{"formula": "amorphous Ga-Zn oxide (Ga:Zn = 2:1)", "case": "O atom (bonded to 2 Ga and 1 Zn at 1.80 to 1.98 Å), defect-free, quenched sample 6", "xc": "HSE06 on r²SCAN geometries", "remark": "such values missed their lab check; a learned potential made the glass", "NQCC C_Q for ¹⁷O [MHz]": 5.38}
{"formula": "amorphous In-Ga oxide (In:Ga = 1:2)", "case": "O atom (bonded to 2 In and 1 Ga; 2.77 Å from the defect) at interstitial H (charge -1; as H on metal; nearest metals Ga at 1.6 Å, Ga at 2.0 Å, Ga at 2.9 Å, Ga at 3.0 Å and In at 3.1 Å)", "xc": "LAK on r²SCAN geometries", "remark": "such values missed their lab check; a learned potential made the glass; usually not the lowest form at this charge", "NQCC C_Q for ¹⁷O [MHz]": 4.77}
{"formula": "a-InGaZnO₄ obtained at a quenching rate of 3 K ps⁻¹", "case": "O atom (bonded to 2 Ga and 1 Zn at 1.84 to 1.93 Å), quenched sample no. 6, free of defects", "xc": "r²SCAN", "remark": "such values missed their lab check; a learned potential made the glass", "NQCC C_Q for ¹⁷O [MHz]": 5.17, "electric-field-gradient (EFG) asymmetry η": 0.65}
{"formula": "amorphous In-Ga-O with In:Ga = 1:5", "case": "O atom (bonded to 2 In and 1 Ga; to 2 In and 2 Ga without the defect; 2.35 Å from the defect) at an O vacancy holding one H (charge -1; as H on metal; the missing O was bonded to 3 Ga; nearest metals Ga at 2.0 Å, Ga at 2.2 Å, Ga at 2.2 Å, Ga at 3.4 Å and In at 3.5 Å)", "xc": "LAK on r²SCAN geometries", "remark": "such values missed their lab check; a learned potential made the glass; it may ionize in a larger cell; metals trap two of the electrons, and in HSE06 such forms are almost never as stable as charge +1", "NQCC C_Q for ¹⁷O [MHz]": -4.97}
{"formula": "amorphous multicomponent oxide with In, Ga and Zn cations in a mole ratio of 3:1:1", "case": "O atom (bonded to 2 In and 1 Zn; 3.45 Å from the defect) at an O vacancy (charge 0; the missing O was bonded to 2 In and 2 Zn; nearest metals Zn at 1.6 Å, Zn at 1.8 Å, In at 1.8 Å, In at 2.5 Å and Zn at 3.7 Å)", "xc": "r²SCAN", "remark": "such values missed their lab check; a learned potential made the glass", "NQCC C_Q for ¹⁷O [MHz]": 4.39, "electric-field-gradient (EFG) asymmetry η": 0.46}
{"formula": "amorphous multicomponent oxide with In, Ga and Zn cations in a mole ratio of 2:3:1", "case": "O atom (bonded to 2 In and 1 Ga at 1.88 to 2.14 Å), quenched sample no. 5, free of defects", "xc": "r²SCAN", "remark": "such values missed their lab check; a learned potential made the glass", "NQCC C_Q for ¹⁷O [MHz]": 5.26, "electric-field-gradient (EFG) asymmetry η": 0.56}
{"formula": "amorphous In-Zn oxide (In:Zn = 1:1)", "case": "O atom (bonded to 2 In and 2 Zn at 2.01 to 2.28 Å), defect-free, quenched sample 6", "xc": "r²SCAN", "remark": "such values missed their lab check; a learned potential made the glass", "NQCC C_Q for ¹⁷O [MHz]": 1.62, "electric-field-gradient (EFG) asymmetry η": 0.67}
{"formula": "amorphous In-Ga-Zn oxide (In:Ga:Zn = 2:1:3)", "case": "O atom (bonded to 2 Ga and 1 Zn at 1.82 to 2.00 Å), defect-free, quenched sample 5", "xc": "HSE06 on r²SCAN geometries", "remark": "such values missed their lab check; a learned potential made the glass", "NQCC C_Q for ¹⁷O [MHz]": 4.45}